First-principles data

Ti2CuAl5 (space group P4/mmm)
functional: PBEsol
formation energy: -0.41 eV/atom

KTP-type AsO5TiTl
functional: r2SCAN+U
magnetic moment: 0.00 μB/atom